Simulation summary

Within HSE, CuAu-ordered InGaP2 (P-4m2, tetragonal) (remark: doubtful: it includes the strain energy of another functional's geometry) is found to have an E_mix (ref. InP and GaP, both F-43m) of 26.83 meV/atom.